| Crystal | Symmetry | System | Functional | Remark | Result |
|---|---|---|---|---|---|
| NiSi2 | Fm-3m | Mo on Si's site | r2SCAN | not checked against measurements | Mo impurity formation energy, referenced to bulk Mo and bulk Si 1.12 eV |
| reaction of SiH3N(CH3)2 with Si2Cl6 to form CH3N(CH3)SiH2SiCl3 and SiHCl3 in the gas phase | - | - | ωB97M-V//ωB97X-D3(BJ) | - | Eckart transmission coefficient for the highest-energy transition state at 100 °C 1; Eckart transmission coefficient for the highest-energy transition state at 200 °C 1; Eckart transmission coefficient for the highest-energy transition state at 300 °C 1; Eckart transmission coefficient for the highest-energy transition state at 400 °C 1 |
| reactant complex of the gas-phase reaction Ru(cyclo[CHCHCHCHN])(EtCp) + C6H5OH → Ru(OC6H5)(cyclo[CHCHCHCHN]) + EtCpH | - | singlet; second reactant: a molecular model of a phenolic hydroxyl; surface modeled: an oxidised carbon mask, or a resist; EtCpH: 1-ethylcyclopentadiene | ωB97X-D3(BJ) | - | H–C separation for the bond created by the reaction 4.39 Å; Mayer bond order (MBO) of the H–C bond created during the reaction 0.00 |
| shorted capacitor of tetragonal (P4mm) BaTiO3 (001) on SrO-ended SrRuO3(001) and under Ag(001) | - | 17 cation planes thick, ending in TiO2, cubic perovskite SrRuO3 and fcc Ag strained to fit the film, abrupt single-domain model, polarized away from the top interface, at the interface that the polarization points away from | r2SCAN+rVV10 | not checked against measurements | d_int (last cation plane of the film to first plane of the electrode) 2.51 Å; vertical buckling in the electrode's terminating layer at the interface 0.00 Å; areal Bader charge density of the nearer half of the electrode 1.30 e/nm²; mean Bader charge on the outermost oxygen atoms of the film -1.23 e; maximum protrusion of film oxygen beyond the film's outermost cations 0.17 Å |
| theta-aluminum oxide | C2/m | nitrogen on the oxygen site, 4-fold Al-coordinated O site, mean distance 1.93 Å, total magnetic moment 1 μB for q = 0 and 0 μB for q = -1, metastable configuration for q = 0 | DD-r2SCAN | such values missed their lab check | vertical transition energy for radiative electron capture, initial charge state 0 3.61 eV; vertical optical ionization energy, electron to the conduction band, initial charge state -1 7.14 eV; vertical photoluminescence energy for hole capture at charge -1 1.51 eV; vertical absorption energy for exciting a valence band electron to the defect at charge 0 5.04 eV |
| thermal ALD growth of Ir on the Ir(211) substrate with an Ir(MeCp)(chd) half-cycle followed by the O2 half-cycle | - | doses: 10 Pa for 2 s then 100 Pa for 10 s, with 5 s purges, chd: 1,3-cyclohexadiene | a mean-field microkinetic model on RPBE//rev-vdW-DF2 (worse than guessing on published processes) | this model missed its lab check; every site acts as a step edge in the model; the precursor already loosens a ligand as it lands; the model has no sink for the precursor's carbon, so any that stays limits growth; crowding rests on a rough rule; etching; that may be false, as this functional puts deposition too far uphill; etching may be this functional's error | net Ir GPC at 300 °C -4600 atoms/nm²; net Ir GPC at 400 °C -23000 atoms/nm² |
| clean rutile TiO2(110) slab | - | ordered monolayer of the carboxylic acid C13H23F3O2 (R-COOH → RCOO* + H*, R = 12,12,12-trifluorododecyl, H* on a surface anion) | r2SCAN+rVV10 on rev-vdW-DF2 geometries | not checked against measurements; sensitive to the slab's thickness; a small difference, which magnifies errors; at one density or more, not every molecule is bonded to the surface; at one density or more, protons moved, so the layer isn't quite the equation's product | energy change per molecule added on taking the packing density from 3.49 to 3.92 per nm² (negative if energy is released) -1.0 eV |
| cubic elemental silver (Ag) | Fm-3m | substitutional Ru on the Ag site at the 1/2⟨110⟩ edge dislocation, b = 1/2⟨110⟩, ξ ∥ ⟨112⟩, (111) glide plane, defect repeated periodically every 9.9 Å along the line | r2SCAN on PBEsol geometries | this method missed its lab check; relaxed with another moment than this method's | binding energy to the dislocation (positive = attractive) -0.03 eV |
| luzonite Ga3AlAs4 | P-43m | interstitial Ni, an ordered alloy, with the pure elements as reservoirs | rev-vdW-DF2 with HSE06 band edges | a lower state may be missing; not checked against measurements | formation energy with the Fermi level at midgap 1.46 eV; most stable charge state with the Fermi level at midgap 0.00 e |
| α-cristobalite SiO2(101) with a single-silanol surface concentration of 4.9 × 10¹⁴ cm⁻² | - | reaction O-SiMe2Cl* + H2O → O-SiMe2(OH)* + HCl (co-reactant's ligand exchange; following O-H* + SiMe2Cl2 → O-SiMe2Cl* + HCl; the grafted Si is bonded to one O of the surface), 1.63 nm² surface cell | HSE06-D3(BJ)//r2SCAN+rVV10 | not checked against measurements | reactant adsorption energy (negative if bound) -0.73 eV; E_rxn (non-interacting reactants to non-interacting products) -0.11 eV; pre-desorption reaction energy E_rxn (vs. separated reactants) -0.61 eV; energy cost of releasing the product molecule from the surface into the gas phase 0.50 eV |
| Al(C2H5)3 adsorbed on Al-terminated RuAl(100) precovered with 1.9 dmbd per nm² | - | 1.61 nm² cell, dmbd: 2,3-dimethylbutadiene | RPBE//rev-vdW-DF2 | the same calculation in rev-vdW-DF2 missed its lab check on clean surfaces | adsorbate binding energy (negative = attractive) 1.28 eV |
| zinc-blende aluminum arsenide | F-43m | tellurium on the arsenic site complexed with carbon on the arsenic site, lowest-energy configuration for each charge state | HSE06 | not checked against measurements | V_rel (q = 0) -19.0 Å^3; (dE_f/dε_∥)_min over orientations, (001) biaxial strain, tension positive, q = 0 85 meV/%; maximum dE_f/dε over defect orientations for biaxial tensile strain in the (001) plane, charge state 0 98 meV/%; rate of change of the formation energy with uniaxial-stress tensile strain along [110], q = 0, lowest value over orientations 34 meV/%; strain derivative of the defect formation energy for uniaxial stress along [110] (tensile strain positive), charge state 0, maximum over defect orientations 49 meV/% |
| GaAs | F-43m | C on Ga's site at the As core of the perfect 60° dislocation, Burgers vector 1/2⟨110⟩, line along ⟨110⟩, glide plane (111), core structure: glide set, with a 5/7 ring and a single period, one defect per 16.0 Å of line | dielectric-dependent r2SCAN hybrid on r2SCAN geometries | the same calculation in r2SCAN missed its lab check in Si; includes the potential of a charged line, which depends on the cell | binding energy to the dislocation in charge state +1 (positive = attractive) 1.38 eV |
| amorphous gallium zinc oxide with an atomic Ga:Zn ratio of 5:1 | - | Ga atom (bonded to 4 O; to 5 O without the defect; 3.90 Å from the defect) at interstitial H (charge -1; as a hydroxyl; nearest metals Zn at 2.2 Å, Ga at 2.6 Å, Ga at 2.7 Å, Ga at 2.8 Å and Ga at 2.9 Å) | LAK on r2SCAN geometries | such values missed their lab check; a learned potential made the glass; metals trap two of the electrons; includes a lasting rearrangement of the glass | gallium-71 quadrupolar coupling C_Q 14.4 MHz |
| gas-phase ion-pair formation e⁻ + PH2(SMe) → PH2⁻ + SMe⁺ (rearranged) + e⁻ | - | - | B2GP-PLYP-D3(BJ)//ωB97X-D3(BJ) | not checked against measurements | minimum energy thermochemically required for the reaction at 0 K 9.44 eV |
| a free-standing (111) film of 5 cation layers cut from cubic (fluorite, Fm-3m) CeO2 | - | at +2% biaxial strain, bare | r2SCAN+rVV10 | not checked against measurements | layer-averaged bond length for cation layer 1 (layer 1 outermost, both faces averaged) 2.358 Å; layer-averaged bond length for cation layer 2 (layer 1 outermost, both faces averaged) 2.358 Å; layer-averaged bond length for cation layer 3 (layer 1 outermost, both faces averaged) 2.362 Å |
| Ta(CH3)2Cl3 + Al(CH3)3 → Ta(CH3)3Cl2 + Al(CH3)2Cl (gas-phase ligand exchange) | - | - | ωB97X-D3(BJ) | - | entropy of reaction at 298 K and 1 bar 2.5 J/(mol K); reaction zero-point energy change ΔE_ZPE -0.1 kJ/mol |
| the reaction Ni(CH2CHCH2)2* + H* → Ni(CH2CHCH2)* + CH3CHCH2* on Al-terminated NiAl(100) | - | - | optB88-vdW//rev-vdW-DF2 | the same calculation in rev-vdW-DF2 missed its lab check; only an estimate, as no saddle converged | activation energy relative to the separately adsorbed reactants 1.04 eV |
| diamond (carbon) | - | carbon interstitial complexed with a substitutional germanium impurity, charge -2, Cs symmetry, local vibrational mode: the highest of 5 found about its light atoms, mainly a stretch of C-C | RPBE at r2SCAN's lattice | the defect has a further local mode, which wasn't calculated | vibrational frequency in the harmonic approximation 1834 cm⁻¹ |
| O vacancy with added H and F near the interface of nitrided SiO2 on the polar faces of 4H-SiC | - | interface 1, 4H-SiC(0001) (Si face) against nitrided a-SiO2, site 0.9 Å into the SiO2 | r2SCAN | one site in one model; this method missed its lab check | length of the Si-H bond, charge 0 1.482 Å; harmonic Si-H stretch frequency at charge 0 2221 cm⁻¹; anharmonic ν(Si-H), q = 0 2154 cm⁻¹; Si-D stretch frequency in the harmonic approximation, charge state 0 1598 cm⁻¹; ν_anh(Si-D), charge 0 1563 cm⁻¹ |
| SnO2 (P42/mnm) with Se on 1.04% of the O sites (5.7×10²⁰ cm⁻³) | - | periodic array of neutral dopants, at the undoped r2SCAN lattice, site symmetry m, no spin-orbit coupling | r2SCAN | the same calculation in HSE06 missed its lab check; another form is close in energy, and other methods may prefer it; other states lie between the host-like edges | calculated doping-induced band gap change between the host-like band edges 0.099 eV |
| substitutional Ta at the Σ5(310)[001] symmetric tilt grain boundary in fcc Cu | - | GB area per Ta atom 0.20 nm², pulled perpendicular to the GB at 0 K with Poisson contraction suppressed, GBs spaced 12 Å apart in a 40-site bicrystal of minimum transverse size 3.6 Å, strain referred to the length L0 of the pure bicrystal | r2SCAN | - | length of the most elongated Cu–Cu bond at the maximum stress 3.35 Å; largest empty-sphere radius at the maximum stress, measured to nuclear centers 2.2 Å; maximum lateral displacement between neighbouring atoms at peak stress 0.1 Å |
| amorphous In-Ga-Zn oxide (In:Ga:Zn = 1:3:6) | - | O atom (bonded to 4 Zn; 3.48 Å from the defect) at interstitial H (charge -1; as H on metal; nearest metals Zn at 1.6 Å, Zn at 1.8 Å, Ga at 2.5 Å, Zn at 3.1 Å and Zn at 3.3 Å) | r2SCAN | such values missed their lab check; a learned potential made the glass; usually not the lowest form at this charge | C_Q (e²qQ/h) of ¹⁷O 1.03 MHz; asymmetry parameter of the nuclear quadrupole interaction 0.18 |
| fluorosilicate glass (SiOF) with 7% F (modelled as Si36F8O68) | - | reaction Si-O + H2S → Si-SH + H-O of one molecule with one Si-O bond, at the bond with the lowest transition state found | r2SCAN+rVV10 | barely checked against measurements; the glass is a bond-switching model; probably about 0.2 eV too low, to judge by coupled cluster on molecules | activation energy relative to the molecule's lowest-energy state next to the bond 1.74 eV |